DFT results

PtPbSeTe (P4/mmm) by r²SCAN (remark: doubtful) -> Fermi velocity averaged over the Fermi surface 9.559 10⁵ m/s
PbCdAs2 (#115), at 4 GPa by LDA -> Fermi velocity averaged over the Fermi surface 4.413 10⁵ m/s